AuCd-type MoIr; r2SCAN; calculated energy band gap 0.00 eV; vs experimental value: band gap = 0 eV (a metal, no gap)
In5Ga3Se5S3 (Pm); r2SCAN+rVV10; calculated energy band gap 1.06 eV
CsRbZrF6 (P-3m1), under uniaxial strain of -0.75% in the [1-100] direction; PBEsol; calculated energy band gap 6.97 eV
Ti2ZrMoSi4 (Pm); WC; calculated energy band gap 0.00 eV
Ge2Au2Te5 (P-3m1), in the unit cell of Ge2Sb2Te5; HSEsol; calculated energy band gap 0.00 eV
AlGaMgO4 (R3m), at 9 GPa; HSE06; calculated energy band gap 5.08 eV
bcc Fe, (001) biaxial strain, ε = -2%; r2SCAN; calculated energy band gap 0.00 eV; vs experimental value: unstrained Fe (Im-3m): band gap = 0 eV (a metal, no gap)
Al2AsBi (R3m); PBEsol0; calculated energy band gap 0.79 eV
orthorhombic LaInO3 (Pnma); PBE0@PBE; calculated energy band gap 4.76 eV
Ta2O5 (Pmmn), +2.25% biaxial strain in the (001) plane; HSE06; calculated energy band gap 3.59 eV; vs experimental value: unstrained Ta2O5 (phase not stated): band gap = 3.9 eV
MnFe2Pd3 (P4/mmm); LDA; calculated energy band gap 0.00 eV
thiospinel CuTi2S4, (001) biaxial strain, ε = -1%; PBE; calculated energy band gap 0.00 eV; vs experimental value: unstrained CuTi2S4 (spinel, Fd-3m): band gap = 0 eV (metallic, no gap)